DFT results

| Crystal | Space group | Theory | Formation enthalpy [eV per atom] |
|---|---|---|---|
| Eu<sub>2</sub>ZnGe<sub>2</sub>OS<sub>6</sub> | P-42<sub>1</sub>m | rev-vdW-DF2 | -1.30 |